Relaxed structures from a DFT study of these cases:
- atomic S on the stepped Ir(211) surface; 1.4 S atoms/nm²
- subsurface interstitial S under the stepped Ir(211) surface; 1.4 S atoms/nm²
- inward diffusion of S at the stepped Ir(211) surface; 1.4 S atoms/nm²
- outward diffusion of S at the stepped Ir(211) surface; 1.4 S atoms/nm²
- the transition state for diffusion of S into the stepped Ir(211) surface; 1.4 S atoms/nm²

They can include metastable forms, forms that only their symmetry keeps from distorting, and reference structures, such as a clean host or a free molecule. Many lattices were held, and may come from another functional. Learned potentials proposed many of the starting structures, and made any amorphous part.

A slab (56 Ir and 1 S atoms), relaxed in rev-vdW-DF2 with the first 16 atoms held:
57
Lattice="8.6346 0 0 -1.7269 8.4602 0 0 0 23.7" pbc="T T F"
Ir 4.317 1.762 5.5
Ir 6.044 3.878 5.5
Ir -0.864 5.993 5.5
Ir 0.864 8.108 5.5
Ir 6.908 1.41 6.288
Ir 0 3.525 6.288
Ir 1.727 5.64 6.288
Ir 3.454 7.755 6.288
Ir 0.864 1.058 7.076
Ir 2.59 3.173 7.076
Ir 4.317 5.288 7.076
Ir 6.044 7.403 7.076
Ir 3.454 0.705 7.865
Ir 5.181 2.82 7.865
Ir 6.908 4.935 7.865
Ir 0 7.05 7.865
Ir 6.062 0.332 8.623
Ir 7.791 2.451 8.618
Ir 0.887 4.569 8.623
Ir 2.61 6.682 8.623
Ir 1.742 2.104 9.433
Ir 3.465 4.223 9.432
Ir 5.19 6.336 9.432
Ir -1.713 8.447 9.432
Ir 4.327 1.758 10.2
Ir 6.049 3.873 10.21
Ir -0.858 5.984 10.2
Ir 0.874 8.099 10.206
Ir 6.922 1.407 10.964
Ir 0.006 3.511 10.964
Ir 1.729 5.633 10.982
Ir 3.462 7.755 10.982
Ir 0.867 1.055 11.789
Ir 2.593 3.169 11.791
Ir 4.323 5.283 11.79
Ir 6.049 7.401 11.791
Ir 5.175 2.816 12.535
Ir 6.911 4.942 12.535
Ir 3.444 0.701 12.562
Ir 0.002 7.061 12.562
Ir 6.061 0.328 13.323
Ir 7.795 2.449 13.321
Ir 0.891 4.572 13.323
Ir 2.623 6.672 13.314
Ir 1.746 2.103 14.197
Ir 3.465 4.228 14.198
Ir 5.185 6.336 14.198
Ir -1.711 8.445 14.197
Ir 4.338 1.796 14.846
Ir -0.892 5.967 14.846
Ir 6.05 3.874 14.855
Ir 0.837 8.13 14.931
Ir 6.866 1.462 15.567
Ir -0.058 3.557 15.567
Ir 1.669 5.601 15.626
Ir 3.482 7.821 15.626
S 1.707 7.42 17.016

A slab (56 Ir and 1 S atoms), relaxed in rev-vdW-DF2 with the first 16 atoms held:
57
Lattice="8.6346 0 0 -1.7269 8.4602 0 0 0 23.7" pbc="T T F"
Ir 4.317 1.762 5.5
Ir 6.044 3.878 5.5
Ir -0.864 5.993 5.5
Ir 0.864 8.108 5.5
Ir 6.908 1.41 6.288
Ir 0 3.525 6.288
Ir 1.727 5.64 6.288
Ir 3.454 7.755 6.288
Ir 0.864 1.058 7.076
Ir 2.59 3.173 7.076
Ir 4.317 5.288 7.076
Ir 6.044 7.403 7.076
Ir 3.454 0.705 7.865
Ir 5.181 2.82 7.865
Ir 6.908 4.935 7.865
Ir 0 7.05 7.865
Ir 6.066 0.342 8.625
Ir 7.792 2.451 8.624
Ir 0.878 4.563 8.625
Ir 2.609 6.682 8.625
Ir 1.737 2.107 9.434
Ir 3.467 4.218 9.43
Ir 5.195 6.335 9.43
Ir -1.718 8.452 9.434
Ir 4.328 1.756 10.205
Ir 6.055 3.869 10.202
Ir -0.854 5.984 10.205
Ir 0.866 8.106 10.21
Ir 6.913 1.404 10.989
Ir 0.007 3.521 10.989
Ir 1.74 5.643 10.961
Ir 3.454 7.743 10.961
Ir 0.866 1.056 11.796
Ir 2.595 3.175 11.787
Ir 4.319 5.286 11.789
Ir 6.043 7.398 11.787
Ir 3.451 0.709 12.546
Ir 5.178 2.825 12.547
Ir 6.903 4.937 12.546
Ir -0.005 7.052 12.547
Ir 6.073 0.337 13.325
Ir 7.794 2.449 13.336
Ir 0.885 4.557 13.325
Ir 2.614 6.678 13.331
Ir 1.745 2.109 14.179
Ir 3.471 4.211 14.201
Ir 5.203 6.332 14.201
Ir -1.717 8.443 14.179
Ir 6.02 3.897 14.848
Ir 4.334 1.749 14.861
Ir -0.847 5.979 14.861
Ir 0.866 8.106 14.864
Ir 1.684 5.69 15.57
Ir 3.396 7.787 15.57
Ir 6.85 1.402 15.661
Ir -0.004 3.583 15.661
S 7.936 2.333 17.363

A slab (56 Ir and 1 S atoms), relaxed in rev-vdW-DF2 with the first 16 atoms held:
57
Lattice="8.6346 0 0 -1.7269 8.4602 0 0 0 23.7" pbc="T T F"
Ir 4.317 1.762 5.5
Ir 6.044 3.878 5.5
Ir -0.864 5.993 5.5
Ir 0.864 8.108 5.5
Ir 6.908 1.41 6.288
Ir 0 3.525 6.288
Ir 1.727 5.64 6.288
Ir 3.454 7.755 6.288
Ir 0.864 1.058 7.076
Ir 2.59 3.173 7.076
Ir 4.317 5.288 7.076
Ir 6.044 7.403 7.076
Ir 3.454 0.705 7.865
Ir 5.181 2.82 7.865
Ir 6.908 4.935 7.865
Ir 0 7.05 7.865
Ir 6.065 0.336 8.624
Ir 7.791 2.451 8.62
Ir 0.883 4.566 8.624
Ir 2.61 6.681 8.621
Ir 1.74 2.106 9.433
Ir 3.469 4.222 9.426
Ir 5.192 6.332 9.425
Ir -1.716 8.449 9.432
Ir 4.324 1.755 10.203
Ir 6.054 3.869 10.201
Ir -0.856 5.987 10.203
Ir 0.873 8.099 10.205
Ir 6.912 1.402 10.976
Ir 0.009 3.522 10.976
Ir 1.734 5.634 10.98
Ir 3.461 7.749 10.98
Ir 0.869 1.052 11.78
Ir 2.591 3.171 11.794
Ir 4.32 5.285 11.79
Ir 6.046 7.402 11.794
Ir 5.178 2.824 12.542
Ir 6.903 4.936 12.542
Ir 3.448 0.715 12.55
Ir -0.012 7.054 12.55
Ir 6.063 0.337 13.325
Ir 7.79 2.452 13.293
Ir 0.882 4.566 13.325
Ir 2.622 6.672 13.326
Ir 1.752 2.095 14.202
Ir 3.479 4.209 14.201
Ir 5.206 6.325 14.201
Ir -1.703 8.44 14.202
Ir 4.329 1.759 14.866
Ir 6.04 3.881 14.862
Ir -0.858 5.982 14.866
Ir 0.919 8.061 14.875
Ir 6.836 1.452 15.597
Ir -0.055 3.587 15.597
Ir 1.69 5.666 15.573
Ir 3.42 7.786 15.573
S 0.479 1.372 16.216

A slab (56 Ir and 1 S atoms), relaxed in rev-vdW-DF2 with the first 16 atoms held:
57
Lattice="8.6346 0 0 -1.7269 8.4602 0 0 0 23.7" pbc="T T F"
Ir 4.317 1.762 5.5
Ir 6.044 3.878 5.5
Ir -0.864 5.993 5.5
Ir 0.864 8.108 5.5
Ir 6.908 1.41 6.288
Ir 0 3.525 6.288
Ir 1.727 5.64 6.288
Ir 3.454 7.755 6.288
Ir 0.864 1.058 7.076
Ir 2.59 3.173 7.076
Ir 4.317 5.288 7.076
Ir 6.044 7.403 7.076
Ir 3.454 0.705 7.865
Ir 5.181 2.82 7.865
Ir 6.908 4.935 7.865
Ir 0 7.05 7.865
Ir 6.06 0.34 8.626
Ir 7.791 2.453 8.624
Ir 0.881 4.566 8.624
Ir 2.606 6.685 8.626
Ir 0.013 0.002 9.418
Ir 1.734 2.11 9.435
Ir 3.455 4.217 9.418
Ir 5.191 6.337 9.41
Ir 4.324 1.759 10.212
Ir 6.049 3.868 10.207
Ir -0.853 5.989 10.207
Ir 0.868 8.102 10.212
Ir 6.919 1.418 10.974
Ir 0.018 3.51 10.988
Ir 1.721 5.627 10.974
Ir 3.446 7.761 10.966
Ir 0.872 1.046 11.797
Ir 2.603 3.166 11.797
Ir 4.32 5.237 11.769
Ir 6.095 7.41 11.769
Ir 3.437 0.719 12.551
Ir 5.179 2.833 12.576
Ir 6.95 4.901 12.56
Ir -0.013 7.049 12.576
Ir 6.061 0.373 13.338
Ir 7.793 2.448 13.34
Ir 0.887 4.565 13.34
Ir 2.573 6.677 13.338
S 4.889 6.583 13.541
Ir 1.746 2.1 14.221
Ir 0.044 0.013 14.339
Ir 3.45 4.185 14.339
Ir 4.318 1.762 14.882
Ir 6.055 3.78 14.948
Ir -0.766 6.002 14.948
Ir 0.865 8.107 14.882
Ir 6.882 1.416 15.628
Ir -0.02 3.542 15.598
Ir 1.716 5.665 15.628
Ir 5.37 6.191 15.589
Ir 3.363 7.83 15.687

A slab (56 Ir and 1 S atoms), relaxed in rev-vdW-DF2 with the first 16 atoms held:
57
Lattice="8.6346 0 0 -1.7269 8.4602 0 0 0 23.7" pbc="T T F"
Ir 4.317 1.762 5.5
Ir 6.044 3.878 5.5
Ir -0.864 5.993 5.5
Ir 0.864 8.108 5.5
Ir 6.908 1.41 6.288
Ir 0 3.525 6.288
Ir 1.727 5.64 6.288
Ir 3.454 7.755 6.288
Ir 0.864 1.058 7.076
Ir 2.59 3.173 7.076
Ir 4.317 5.288 7.076
Ir 6.044 7.403 7.076
Ir 3.454 0.705 7.865
Ir 5.181 2.82 7.865
Ir 6.908 4.935 7.865
Ir 0 7.05 7.865
Ir 6.043 0.353 8.614
Ir 7.788 2.461 8.624
Ir 0.896 4.556 8.633
Ir 2.596 6.681 8.62
Ir 0.04 -0.001 9.434
Ir 1.733 2.103 9.432
Ir 3.467 4.209 9.422
Ir 5.189 6.287 9.403
Ir 4.307 1.772 10.218
Ir 6.057 3.891 10.231
Ir -0.811 5.957 10.208
Ir 0.862 8.102 10.213
Ir 6.906 1.453 11.011
Ir 0.008 3.514 11.012
Ir 1.768 5.605 11
Ir 3.415 7.745 11.022
S 5.694 7.623 11.198
Ir 2.58 3.142 11.812
Ir 4.318 5.216 11.806
Ir 0.883 1.054 11.858
Ir 0.169 7.014 12.546
Ir 3.443 0.714 12.586
Ir 5.172 2.848 12.584
Ir 6.927 4.957 12.587
Ir 6.451 7.542 13.289
Ir 5.987 0.438 13.411
Ir 7.794 2.485 13.36
Ir 0.907 4.557 13.359
Ir 2.683 6.646 13.391
Ir 3.45 4.18 14.248
Ir 1.678 2.04 14.268
Ir 4.301 1.77 14.915
Ir 6.031 3.839 14.943
Ir 5.017 6.178 14.854
Ir 0.964 8.116 14.941
Ir -0.867 5.994 14.989
Ir 0.252 0.111 15.449
Ir -0.06 3.574 15.622
Ir 1.663 5.662 15.628
Ir 6.858 1.466 15.675
Ir 3.404 7.827 15.719

A slab (56 Ir and 1 S atoms), relaxed in rev-vdW-DF2 with the first 16 atoms held:
57
Lattice="8.6346 0 0 -1.7269 8.4602 0 0 0 23.7" pbc="T T F"
Ir 4.317 1.762 5.5
Ir 6.044 3.878 5.5
Ir -0.864 5.993 5.5
Ir 0.864 8.108 5.5
Ir 6.908 1.41 6.288
Ir 0 3.525 6.288
Ir 1.727 5.64 6.288
Ir 3.454 7.755 6.288
Ir 0.864 1.058 7.076
Ir 2.59 3.173 7.076
Ir 4.317 5.288 7.076
Ir 6.044 7.403 7.076
Ir 3.454 0.705 7.865
Ir 5.181 2.82 7.865
Ir 6.908 4.935 7.865
Ir 0 7.05 7.865
Ir 6.061 0.346 8.624
Ir 7.803 2.441 8.633
Ir 0.869 4.567 8.619
Ir 2.59 6.698 8.613
Ir 1.739 2.095 9.423
Ir 3.462 4.172 9.403
Ir 5.222 6.345 9.433
Ir -1.721 8.448 9.432
Ir 4.33 1.776 10.231
Ir 6.095 3.842 10.208
Ir -0.865 5.988 10.214
Ir 0.854 8.117 10.219
Ir 6.917 1.399 11.011
Ir 0.041 3.492 11
Ir 1.689 5.632 11.022
Ir 3.452 7.798 11.012
S 3.967 5.508 11.197
Ir 0.853 1.028 11.812
Ir 2.591 3.103 11.806
Ir 6.063 7.399 11.858
Ir 7.074 4.898 12.547
Ir 3.445 0.734 12.584
Ir 5.2 2.84 12.586
Ir -0.012 7.06 12.587
Ir 4.72 5.425 13.289
Ir 6.067 0.37 13.359
Ir 7.813 2.441 13.359
Ir 0.954 4.532 13.391
Ir 2.531 6.783 13.411
Ir 1.722 2.066 14.249
Ir 6.857 8.386 14.268
Ir 4.302 1.725 14.943
Ir 3.289 4.063 14.861
Ir -0.766 6.002 14.942
Ir 0.845 8.116 14.917
Ir 6.039 3.88 14.988
Ir 5.43 6.457 15.448
Ir 6.846 1.46 15.622
Ir -0.066 3.547 15.628
Ir 1.675 5.714 15.719
Ir 3.401 7.811 15.674

A slab (56 Ir and 1 S atoms), relaxed in rev-vdW-DF2 with the first 16 atoms held:
57
Lattice="8.6346 0 0 -1.7269 8.4602 0 0 0 23.7" pbc="T T F"
Ir 4.317 1.762 5.5
Ir 6.044 3.878 5.5
Ir -0.864 5.993 5.5
Ir 0.864 8.108 5.5
Ir 6.908 1.41 6.288
Ir 0 3.525 6.288
Ir 1.727 5.64 6.288
Ir 3.454 7.755 6.288
Ir 0.864 1.058 7.076
Ir 2.59 3.173 7.076
Ir 4.317 5.288 7.076
Ir 6.044 7.403 7.076
Ir 3.454 0.705 7.865
Ir 5.181 2.82 7.865
Ir 6.908 4.935 7.865
Ir 0 7.05 7.865
Ir 6.04 0.353 8.651
Ir 7.774 2.456 8.658
Ir 0.875 4.582 8.658
Ir 2.59 6.702 8.651
Ir 5.259 6.282 9.221
Ir 1.718 2.122 9.425
Ir 8.61 0.005 9.46
Ir 3.444 4.253 9.461
Ir 4.29 1.84 10.198
Ir 0.782 8.119 10.198
Ir 6.032 3.863 10.274
Ir -0.852 6.007 10.275
Ir -0.008 3.532 11.049
Ir 6.928 1.385 11.055
Ir 1.756 5.625 11.056
Ir 3.199 7.963 11.064
S 4.834 6.63 11.264
Ir 0.9 1.12 11.788
Ir 2.535 3.124 11.789
Ir 4.208 4.93 12.347
Ir 6.373 7.58 12.35
Ir 5.251 2.675 12.616
Ir 0.156 7.01 12.615
Ir 3.379 0.765 12.709
Ir 6.941 4.907 12.668
Ir 7.803 2.423 13.419
Ir 0.912 4.559 13.419
Ir 6.05 0.321 13.496
Ir 2.622 6.696 13.496
Ir 1.699 2.136 14.297
Ir 5.176 6.347 14.534
Ir -0.002 0.08 14.756
Ir 3.374 4.215 14.753
Ir 4.279 1.8 14.984
Ir 5.994 3.884 14.965
Ir -0.881 6.039 14.965
Ir 0.819 8.136 14.984
Ir 6.796 1.524 15.742
Ir -0.101 3.607 15.681
Ir 1.592 5.726 15.742
Ir 3.356 7.834 15.739

A slab (56 Ir and 1 S atoms), relaxed in rev-vdW-DF2 with the first 16 atoms held:
57
Lattice="8.6346 0 0 -1.7269 8.4602 0 0 0 23.7" pbc="T T F"
Ir 4.317 1.762 5.5
Ir 6.044 3.878 5.5
Ir -0.864 5.993 5.5
Ir 0.864 8.108 5.5
Ir 6.908 1.41 6.288
Ir 0 3.525 6.288
Ir 1.727 5.64 6.288
Ir 3.454 7.755 6.288
Ir 0.864 1.058 7.076
Ir 2.59 3.173 7.076
Ir 4.317 5.288 7.076
Ir 6.044 7.403 7.076
Ir 3.454 0.705 7.865
Ir 5.181 2.82 7.865
Ir 6.908 4.935 7.865
Ir 0 7.05 7.865
Ir 6.058 0.34 8.624
Ir 7.792 2.457 8.623
Ir 0.882 4.567 8.632
Ir 2.605 6.679 8.624
Ir 0.003 0.001 9.414
Ir 1.735 2.107 9.424
Ir 3.464 4.223 9.425
Ir 5.181 6.341 9.416
Ir 4.316 1.765 10.203
Ir 6.046 3.875 10.204
Ir -0.863 5.994 10.208
Ir 0.867 8.108 10.204
Ir 6.925 1.403 10.982
Ir 0.006 3.518 10.992
Ir 1.735 5.637 10.993
Ir 3.465 7.739 10.982
Ir 0.873 1.062 11.775
Ir 4.319 5.279 11.775
Ir 6.042 7.408 11.778
Ir 2.632 3.141 11.857
Ir 3.473 0.683 12.535
Ir 5.206 2.808 12.535
Ir 6.875 4.948 12.543
Ir -0.02 7.083 12.544
Ir 6.053 0.347 13.313
Ir 7.791 2.456 13.324
Ir 0.833 4.609 13.328
Ir 2.611 6.678 13.326
Ir -0.002 0.038 14.184
S 2.554 3.195 14.152
Ir 5.157 6.349 14.18
Ir -0.916 6.037 14.84
Ir 6.092 3.926 14.872
Ir 0.826 8.052 14.868
Ir 4.282 1.794 14.969
Ir 1.453 1.809 15.444
Ir 3.696 4.576 15.414
Ir 6.846 1.472 15.568
Ir 3.384 7.802 15.568
Ir -0.169 3.676 15.7
Ir 1.54 5.78 15.71

A slab (56 Ir and 1 S atoms), relaxed in rev-vdW-DF2 with the first 16 atoms held:
57
Lattice="8.6346 0 0 -1.7269 8.4602 0 0 0 23.7" pbc="T T F"
Ir 4.317 1.762 5.5
Ir 6.044 3.878 5.5
Ir -0.864 5.993 5.5
Ir 0.864 8.108 5.5
Ir 6.908 1.41 6.288
Ir 0 3.525 6.288
Ir 1.727 5.64 6.288
Ir 3.454 7.755 6.288
Ir 0.864 1.058 7.076
Ir 2.59 3.173 7.076
Ir 4.317 5.288 7.076
Ir 6.044 7.403 7.076
Ir 3.454 0.705 7.865
Ir 5.181 2.82 7.865
Ir 6.908 4.935 7.865
Ir 0 7.05 7.865
Ir 6.061 0.341 8.618
Ir 7.794 2.454 8.627
Ir 0.883 4.566 8.625
Ir 2.608 6.685 8.615
Ir 1.739 2.107 9.441
Ir 3.462 4.22 9.426
Ir 5.177 6.341 9.408
Ir -1.72 8.453 9.42
Ir 4.318 1.758 10.207
Ir 6.041 3.876 10.212
Ir -0.857 5.99 10.206
Ir 0.871 8.108 10.206
Ir 6.911 1.407 10.976
Ir 0.014 3.518 10.984
Ir 1.739 5.638 10.971
Ir 3.462 7.747 10.981
Ir 0.872 1.055 11.807
Ir 2.589 3.159 11.822
Ir 4.319 5.273 11.785
Ir 6.058 7.388 11.752
Ir 6.905 4.942 12.542
Ir 0.005 7.081 12.546
Ir 3.435 0.722 12.571
Ir 5.16 2.819 12.559
Ir 6.064 0.333 13.3
Ir 7.799 2.459 13.288
Ir 0.884 4.566 13.321
Ir 2.623 6.665 13.301
Ir 3.434 4.214 14.223
Ir 5.196 6.349 14.179
Ir 6.899 8.447 14.172
Ir 4.398 1.754 14.926
Ir 6.08 3.898 14.862
Ir -0.886 6.028 14.853
Ir 0.856 8.122 14.925
Ir -0.083 3.632 15.537
Ir 6.959 1.442 15.566
Ir 1.631 5.745 15.561
Ir 3.408 7.785 15.552
Ir 1.05 1.435 15.945
S 2.816 2.902 16.105

A slab (56 Ir and 1 S atoms), relaxed in rev-vdW-DF2 with the first 16 atoms held:
57
Lattice="8.6346 0 0 -1.7269 8.4602 0 0 0 23.7" pbc="T T F"
Ir 4.317 1.762 5.5
Ir 6.044 3.878 5.5
Ir -0.864 5.993 5.5
Ir 0.864 8.108 5.5
Ir 6.908 1.41 6.288
Ir 0 3.525 6.288
Ir 1.727 5.64 6.288
Ir 3.454 7.755 6.288
Ir 0.864 1.058 7.076
Ir 2.59 3.173 7.076
Ir 4.317 5.288 7.076
Ir 6.044 7.403 7.076
Ir 3.454 0.705 7.865
Ir 5.181 2.82 7.865
Ir 6.908 4.935 7.865
Ir 0 7.05 7.865
Ir 6.063 0.338 8.645
Ir 7.792 2.45 8.622
Ir 0.885 4.564 8.611
Ir 2.612 6.681 8.62
Ir 1.739 2.103 9.431
Ir 3.468 4.22 9.43
Ir 5.2 6.329 9.43
Ir -1.708 8.445 9.43
Ir 4.335 1.748 10.195
Ir 6.045 3.874 10.205
Ir -0.86 5.989 10.199
Ir 0.866 8.108 10.204
Ir 6.917 1.404 10.975
Ir 0.003 3.497 10.979
Ir 1.757 5.644 10.974
Ir 3.463 7.746 10.973
Ir 0.867 1.056 11.795
Ir 2.626 3.142 11.771
Ir 4.318 5.282 11.795
Ir 6.034 7.41 11.792
Ir 3.464 0.686 12.554
Ir 5.198 2.819 12.557
Ir 6.895 4.935 12.604
Ir -0.005 7.065 12.601
S 0.591 4.815 12.877
Ir 6.069 0.337 13.342
Ir 7.801 2.407 13.367
Ir 2.658 6.685 13.357
Ir 1.783 2.048 14.123
Ir 3.509 4.189 14.124
Ir -0.001 0.016 14.213
Ir 5.158 6.341 14.21
Ir 4.333 1.749 14.866
Ir 5.978 3.92 14.892
Ir 0.817 8.15 14.888
Ir 1.064 4.346 15.054
Ir -0.969 6.071 15.075
Ir 6.856 1.456 15.636
Ir 3.407 7.8 15.633
Ir 1.528 6.339 16.406
Ir 7.847 3.586 16.471

A slab (56 Ir and 1 S atoms), relaxed in rev-vdW-DF2 with the first 16 atoms held:
57
Lattice="8.6346 0 0 -1.7269 8.4602 0 0 0 23.7" pbc="T T F"
Ir 4.317 1.762 5.5
Ir 6.044 3.878 5.5
Ir -0.864 5.993 5.5
Ir 0.864 8.108 5.5
Ir 6.908 1.41 6.288
Ir 0 3.525 6.288
Ir 1.727 5.64 6.288
Ir 3.454 7.755 6.288
Ir 0.864 1.058 7.076
Ir 2.59 3.173 7.076
Ir 4.317 5.288 7.076
Ir 6.044 7.403 7.076
Ir 3.454 0.705 7.865
Ir 5.181 2.82 7.865
Ir 6.908 4.935 7.865
Ir 0 7.05 7.865
Ir 6.063 0.338 8.638
Ir 7.773 2.437 8.599
Ir 0.891 4.559 8.608
Ir 2.621 6.702 8.599
Ir 1.766 2.095 9.426
Ir 3.482 4.197 9.426
Ir 0.003 0.012 9.452
Ir 5.17 6.341 9.451
Ir -0.934 6.051 10.097
Ir 4.329 1.753 10.232
Ir 6.037 3.861 10.23
Ir 0.879 8.119 10.229
Ir 0.002 3.327 10.912
Ir 1.919 5.677 10.912
Ir 6.892 1.387 11.031
Ir 3.473 7.773 11.029
Ir 0.869 1.064 11.83
Ir 4.312 5.281 11.828
Ir 2.602 3.163 11.857
S 0.033 5.258 11.945
Ir 6.041 7.405 11.861
Ir 3.476 0.725 12.601
Ir 5.163 2.793 12.603
Ir 6.682 4.908 12.78
Ir -0.019 7.274 12.777
Ir 6.066 0.331 13.39
Ir 7.803 2.439 13.412
Ir 2.623 6.668 13.41
Ir 1.019 4.452 13.73
Ir 8.611 0.002 14.35
Ir 1.756 2.041 14.309
Ir 3.529 4.213 14.307
Ir 5.172 6.366 14.353
Ir 4.326 1.753 14.957
Ir 6.032 3.831 15.036
Ir -0.848 5.978 15.032
Ir 0.905 8.127 15.033
Ir 6.84 1.422 15.692
Ir 3.425 7.816 15.692
Ir -0.118 3.488 15.767
Ir 1.736 5.761 15.766

A slab (56 Ir and 1 S atoms), relaxed in rev-vdW-DF2 with the first 16 atoms held:
57
Lattice="8.6346 0 0 -1.7269 8.4602 0 0 0 23.7" pbc="T T F"
Ir 4.317 1.762 5.5
Ir 6.044 3.878 5.5
Ir -0.864 5.993 5.5
Ir 0.864 8.108 5.5
Ir 6.908 1.41 6.288
Ir 0 3.525 6.288
Ir 1.727 5.64 6.288
Ir 3.454 7.755 6.288
Ir 0.864 1.058 7.076
Ir 2.59 3.173 7.076
Ir 4.317 5.288 7.076
Ir 6.044 7.403 7.076
Ir 3.454 0.705 7.865
Ir 5.181 2.82 7.865
Ir 6.908 4.935 7.865
Ir 0 7.05 7.865
Ir 6.065 0.334 8.63
Ir 7.789 2.452 8.63
Ir 0.887 4.567 8.604
Ir 2.621 6.678 8.624
Ir 0.008 0.005 9.446
Ir 1.747 2.127 9.413
Ir 3.475 4.214 9.428
Ir 5.196 6.337 9.433
Ir 4.325 1.756 10.217
Ir 6.035 3.873 10.214
Ir -0.873 6.011 10.185
Ir 0.897 8.137 10.176
Ir 6.907 1.414 11.007
Ir 0.003 3.511 10.966
Ir 1.802 5.651 10.973
Ir 3.455 7.762 10.995
Ir 0.861 1.133 11.71
Ir 2.606 3.169 11.793
Ir 4.344 5.288 11.819
Ir 6.024 7.422 11.852
S 0.044 6.332 12.277
Ir 3.416 0.661 12.571
Ir 5.151 2.785 12.589
Ir 6.862 4.898 12.592
Ir 6.038 0.322 13.348
Ir 7.796 2.406 13.347
Ir 0.916 4.529 13.428
Ir 2.672 6.677 13.385
Ir -0.559 7.971 13.621
Ir 1.754 2.094 14.2
Ir 3.486 4.219 14.229
Ir 5.242 6.369 14.288
Ir 4.302 1.699 14.932
Ir 6.027 3.793 14.903
Ir -0.929 5.768 15.115
Ir 6.907 1.37 15.577
Ir -0.036 3.415 15.626
Ir 1.637 5.746 15.62
Ir 3.464 7.801 15.644
Ir 0.942 8.264 15.631
Ir 6.95 8.138 15.817
